First-principles data

1. S3Se2Sn3Te (space group #156), +1.6% (0001) biaxial strain: LDA (remark: doubtful: the average over energy may be far from the value at the Fermi level itself, and can even change the other way) density of states within about 0.2 eV of the Fermi level 0.149 states/eV per atom
2. C3NbTa5 (space group #157): LDA density of states within about 0.2 eV of the Fermi level 0.270 states/eV per atom
3. In5Sn2 (space group #12): GGA-PBEsol (remark: doubtful) density of states within about 0.2 eV of the Fermi level 0.446 states/eV per atom
4. ordered TiSi0.5Ge0.5 (space group #47): rev-vdW-DF2 density of states within about 0.2 eV of the Fermi level 0.594 states/eV per atom, mean Fermi velocity 3.561 10⁵ m/s
5. AsFePd (space group #129): rVV10 density of states within about 0.2 eV of the Fermi level 0.793 states/eV per atom, spin polarisation near the Fermi level -76.55 %, shear modulus (Hill average) 29.07 GPa, Young's modulus (Hill average) 81.83 GPa, elastic constant C11 194.9 GPa, elastic constant C12 109.3 GPa
6. Ca2TaPt4Si3 (space group P-4m2): vdW-DF3-opt2 density of states within about 0.2 eV of the Fermi level 0.667 states/eV per atom
7. MnMo7 (space group #123), +0.8% (100) biaxial strain: v2-sregTM density of states within about 0.2 eV of the Fermi level 0.770 states/eV per atom, spin polarisation near the Fermi level 29.53 %, largest spin moment on one atom 2.371 μB
8. CoGe2Ni3 (space group #99), cell parameters taken from PtNi3Ge2: GGA-PBEsol density of states within about 0.2 eV of the Fermi level 0.788 states/eV per atom, spin polarisation near the Fermi level -16.17 %, largest spin moment on one atom 0.166 μB
9. RuCo4 (space group I4/m): r²SCAN density of states within about 0.2 eV of the Fermi level 0.814 states/eV per atom, spin polarisation near the Fermi level -31.16 %, largest spin moment on one atom 1.868 μB
10. MoNiRuW (space group #25): r²SCAN density of states within about 0.2 eV of the Fermi level 0.923 states/eV per atom, mean Fermi velocity 3.542 10⁵ m/s
11. Co5IrMo2 (space group #38), shear strain of +1.5% between the [010] and [100] directions: GGA-PBEsol density of states within about 0.2 eV of the Fermi level 0.843 states/eV per atom, spin polarisation near the Fermi level 4.49 %, largest spin moment on one atom 0.551 μB, energy relative to the unstrained cell 1.081 meV/atom, shear stress 1.963 GPa
12. Ir4Pt5 (space group I4/mmm), on the lattice of Co4Pt5: GGA-PBEsol density of states within about 0.2 eV of the Fermi level 1.172 states/eV per atom
13. As5GaSc2Y2 (space group #166): LDA density of states within about 0.2 eV of the Fermi level 0.246 states/eV per atom
14. ZnRhSi2 (space group P4/nmm), +3% uniaxial strain along [010]: r²SCAN density of states within about 0.2 eV of the Fermi level 0.283 states/eV per atom, energy relative to the unstrained cell 4.420 meV/atom, uniaxial stress, positive in tension 2.924 GPa
15. Au2BaBi2 (space group #11): LDA density of states within about 0.2 eV of the Fermi level 0.335 states/eV per atom
16. hexagonal CW (space group #187), uniaxial strain ∥ [1-100]: +2.4%, transverse dimensions constant: HSE density of states within about 0.2 eV of the Fermi level 0.096 states/eV per atom, energy relative to the unstrained cell 13.90 meV/atom, uniaxial stress, positive in tension 17.77 GPa